First-principles data

Cu substituting for Pd in PtPd3In4 (space group R3) (1 in 12) was studied in r2SCAN, where its ΔE_sub equals 1.15 eV.